First-principles data

Compound  Space group  Method  Result
HfZrZn  #69  r²SCAN  permittivity at 633 nm (ε1) -5.6; permittivity at 633 nm (ε2) 25
YZnInTe3  #62  r2SCAN+rVV10  calculated band gap 1.20 eV